Calculated properties

| Compound | Symmetry | Method | ρ_calc [g/cm³] | avg. NN distance rNN [angstrom] | Cell length a [angstrom] | Cell parameter along the b axis [angstrom] | Lattice parameter c [angstrom] | Mean distance d_avg of the 6 nearest atoms from the Pb site [angstrom] |
|---|---|---|---|---|---|---|---|---|
| SnPbSi2O8 | Pmmm | GGA-PBE | 6.442 | 1.903 | 3.010 | 6.537 | 6.682 | 2.107 |